Q: What does DFT (PBEsol) give for Sc substituting for Nb in NbZrO4 (P-4m2) (under -2.4% of biaxial strain in the (001) plane, 1 in 4)?
A: The length of lattice vector a is 3.473 Å, the c lattice constant is 5.183 Å, the ⟨dNN⟩ (dopant site, 8-fold coordination) is 2.210 Å and the change in average atomic volume is 1.030 %.